Calculated properties

- MgIn3Pt4Zn4 (Pmm2): PBEsol (remark: doubtful: the cell and its end members may not have kept one structure) enthalpy of mixing ΔH_mix from the Imma end members MgPtZn and InPtZn -22.59 meV/atom